compound, space group, case, theory, remark, result
CoSiTa, F-43m, "zirconium substitutional on tantalum, 1/8 substitution", r2SCAN, -, lattice parameter a 5.614 Å; average distance from the dopant site to its 4 nearest neighbors 2.488 Å; per-atom volume change ΔV/V0 1.200 %
ordered TaWS3.5Se0.5, Cm, "atomically thin sheet, layer count 1", HSE06+D3(BJ), -, calculated minimum direct energy gap 0.576 eV
AgFrS, Cmcm, -, r2SCAN, -, direction-averaged hole mass mh (harmonic mean) 1.087 mₑ
Nb3S4, P63/m, "Fe substituting for Nb, 1 in 12", PET-OMat-S (machine-learned potential), -, ΔE_sub 2.07 eV
Br4Cl2MnTl2, I4/mmm, -, r2SCAN, -, volume 28.7 A^3/atom
Al5NbRh4 (110), P4/mmm, 8.3 Å thick layer, r2SCAN+D3(BJ), -, work function φ 4.69 eV
ordered Sn0.375Ge0.625, Pmm2, -, r2SCAN, -, lattice parameter a 4.237 Å; cell length b 8.515 Å; lattice parameter c 6.047 Å
AsFe2Ni (100), I4/mmm, 7.0 Å thick layer, HSE06, "doubtful: the cells may be in different spin or electronic states, so their differences needn't come from the stated change", electronic density of states near the Fermi level (within about 0.2 eV) 0.168 states/eV per atom; near-EF spin polarization -3.90 %
AlRh4 (110), I4/m, 8.4 Å thick layer, PBEsol, -, work function φ 4.90 eV
CoNi3Sn2Y4, Cm, -, r2SCAN, -, electronic density of states near the Fermi level (within about 0.4 eV) 0.716 states/eV per atom; ΔH_mix relative to Y2Ni2Sn (Cmmm) and Y2Co2Sn (Cmmm) 30.92 meV/atom
SnTiZr2, P4/mmm, "tantalum substitutional on zirconium, 1/16 substitution", HSE12, -, electronic density of states near the Fermi level (within about 0.4 eV) 0.773 states/eV per atom
HfPt2S3Se3, Cm, "atomically thin sheet, number of layers: 3", HSE06+D3, doubtful, ionisation energy 6.06 eV
SnGe5Si2, Amm2, "neutral Ge vacancy (site 2 of 4), 32-atom cell, from the pure elements", PBEsol, -, ΔEf 2.66 eV
Ce2Cu2O2STe, Imma, -, SOGGA, -, largest on-site spin moment 0.892 Bohr magnetons
MnPt8, I4/mmm, "neutral antisite manganese on the platinum sublattice (next to 1 Mn and 11 Pt), 27-atom host supercell, Pt-rich regime", PBEsol, -, ΔEf 0.62 eV
SrPtZn, P4/nmm, "(100) surface, 8.7 Å film", HSE06, doubtful, electronic density of states near the Fermi level (within about 0.2 eV) 0.331 states/eV per atom